crystal  space group  case  functional  remark  result
MgO  Fm-3m  interstitial F  DFT-HSE06  -  distance from the F atom to its nearest neighbour, Mg (charge -1) 1.87 Å
interstitial O near the a-HfO₂/a-In₃GaZn₂O₈ interface  -  1.8 Å into the amorphous In3GaZn2O8 from interface 1, bonded to 1 Hf + 1 O at charge +2, bonded to 1 Hf + 2 Zn at charge -2  HISS  one site in one model; its depth differs with its charge; the same calculation in HSE06 missed its lab check  transition level above valence band of amorphous In3GaZn2O8 (0/-2) 2.15 eV
polar orthorhombic Hf₀.₅Zr₀.₅O₂ (S.G. 29, Pca21), 1.56% O site vacancies, uncompensated  -  uniform cation-plane-crossing switching path through Pbcm (oxygen crosses), (001) film, ε_biax = -2%, one quasirandom Hf₁₆Zr₁₆O₆₃ cell  r2SCAN+rVV10  -  volume per cation site (at the transition state) 32.14 Å³; calculated band gap (at the transition state) 2.16 eV
monoclinic gallium oxide  -  substitutional C on the O site, charge +3, spin 1/2, on the O site with 3 Ga at a mean 1.91 Å, about C1 symmetry, nucleus: Ga with 5 O at 1.90 to 2.01 Å, 3.41 Å from the atom with the most spin  DFT-HSE06  this charge is never the stable one; the isotropic part lacks core polarization  principal ⁶⁹Ga hyperfine value (smallest in size) 15.3 MHz; principal ⁶⁹Ga hyperfine value (middle in size) 15.6 MHz; principal ⁶⁹Ga hyperfine value (largest in size) 20.4 MHz
hafnium triiodide  P6₃/mcm  -  RPBE//rev-vdW-DF2  not checked against measurements; has imaginary modes  harmonic free energy of formation at 200 °C (from solid Hf and I2 gas at 1 bar) -0.563 eV/atom; harmonic free energy of formation at 300 °C (from solid Hf and I2 gas at 1 bar) -0.505 eV/atom; harmonic free energy of formation at 400 °C (from solid Hf and I2 gas at 1 bar) -0.448 eV/atom
amorphous WO₃ slab with a surface OH density of 4.1 per nm², modeling the native oxide on tungsten  -  reaction C2H3O2* + H2O → AcOH + OH* at a full inhibitor layer of acetic acid (bound by AcOH + OH* → C2H3O2* + H2O; 3.4 per nm²), 10 Pa gas pressure, 1.46 nm² cell  transition-state theory on rev-vdW-DF2//r2SCAN+rVV10  r2SCAN+rVV10 missed its lab check on layers' densities and losses; a higher saddle may lie on the way; one patch of a glass that a learned potential made; other bonds change too; the loss may only thin the layer  log10 of the net rate per site in s⁻¹, ignoring competing reactions (150 °C) -11.4; log10 of the net rate per site in s⁻¹, ignoring competing reactions (250 °C) -9.1; log10 of the net rate per site in s⁻¹, ignoring competing reactions (350 °C) -7.6; log10 of the net rate per site in s⁻¹, ignoring competing reactions (450 °C) -6.4
beta-silicon nitride  -  interstitial C, charge +1, spin 1/2, about C1 symmetry, nucleus: N with 3 Si at 1.71 to 1.73 Å, 2.77 Å from the atom with the most spin  DFT-HSE06  -  net p spin on the atom (in its PAW sphere) 0.014 electrons
free pair of neutral gold and thallium atoms  -  spin treatment: unrestricted, state: lowest found  scalar-relativistic r2SCAN  -  net number of unpaired spins (1.1 Å apart) 2; net number of unpaired spins (1.2 Å apart) 2; net number of unpaired spins (1.3 Å apart) 2; net number of unpaired spins (1.4 Å apart) 2; net number of unpaired spins (1.5 Å apart) 2; net number of unpaired spins (1.6 Å apart) 0.00
corundum (alumina)  -  Zn–H defect pair (Zn_Al–Hᵢ), q = 0, point group C1  PBEsol at r2SCAN's lattice  -  bond length H-O (at the defect) 1.016 Å; distance H···O (to the nearest acceptor that the defect's H faces) 1.687 Å
the sublimation 1/2 Ga2(tBu)4(C2H6NO)2(s) → GaC10H24NO(g) (C2H6NO has SMILES CN(C)[O-])  -  molecular crystal, space group P-1, 2 formula units per primitive cell  PBE0-D4//rev-vdW-DF2  the same calculation in rev-vdW-DF2 missed its lab check on differences between like compounds  static sublimation energy (no vibrations) 134.7 kJ/mol; sublimation enthalpy at 298 K (estimated as the static energy minus 2RT) 129.7 kJ/mol
Co(CO) + H⁻ channel of DEA to gaseous CoH(CO)  -  -  B2GP-PLYP-D3(BJ)//ωB97X-D3(BJ)  not checked against measurements  thermochemical threshold energy at 0 K 2.69 eV
V_O in amorphous In-Ga-Zn-O (In:Ga:Zn = 3:1:2 at. ratio)  -  mean value over samples  HSE06 (relaxed in HSE06)  a learned potential made the glass; not checked against measurements; the RPA puts such levels lower in energy; some of its traps are shallow in r2SCAN, and may ionise in a larger cell  transition level below conduction band (+2/0, between each charge's most stable site) -0.39 eV
Fd-3m Ge_(1−x)As_x with x = 0.781% (3.4×10²⁰ substitutional As atoms per cm³)  -  periodic arrangement of neutral dopant atoms, undoped bulk r2SCAN cell dimensions, without spin-orbit coupling, E_CBM evaluated at L  LAK on r2SCAN geometries  the same calculation in HSE06 missed its lab check  rise of the absorption edge (undoped host with as many electrons in rigid bands) 0.260 eV; optical effective mass (undoped host with as many electrons in rigid bands) 0.158 m_e; unscreened plasma energy (undoped host with as many electrons in rigid bands) 1.72 eV
Mo  Im-3m  in tension along [100], other stresses relaxed  DFT-r2SCAN  -  shortest Mo-Mo distance (among the unstrained crystal's neighbours, at the highest stress) 2.79 Å; longest Mo-Mo distance (among the unstrained crystal's neighbours, at the highest stress) 3.55 Å
H interstitial near the interface between HfO₂/SiO₂ and Si₀.₇₅Ge₀.₂₅(001) strained to Si  -  depth 0.5 Å in Si₀.₇₅Ge₀.₂₅ from interface 4 between its lower (001) face and SiO₂, coordinated by 1 Si at q = +1, by 1 Si at q = -1  TASK  one site in one model; the same calculation in HSE06 missed its lab check  transition level above valence band of Si0.75Ge0.25 (+1/-1) 0.17 eV
Ni_6 adsorbed on pristine β-Mo₂N(001)  -  unreacted with the surface  RPBE  the same calculation in r2SCAN+rVV10 missed its lab check  energy of the heaped or upright form less the flat-lying form 0.74 eV